First-principles data

Task: estimate the HSE06 on r2SCAN geometries result for a Ga atom (bonded to 4 O; 2.46 Å from the defect) at interstitial H (charge +1; as a hydroxyl; nearest metals Ga at 2.5 Å, Ga at 2.5 Å, Zn at 2.6 Å, In at 2.9 Å and In at 3.2 Å) in InGaZnO₄ in a low-density amorphous state at 4.75 g/cm³ (remark: such values missed their lab check; a learned potential made the glass; the structure isn't a minimum in HSE06).
Answer: quadrupole coupling C_Q of ⁷¹Ga -14.6 MHz